GGA-PBEsol predicts that ZrNbNiSi2 in #12 has a density of states within about 0.2 eV of the Fermi level of 0.489 states/eV per atom.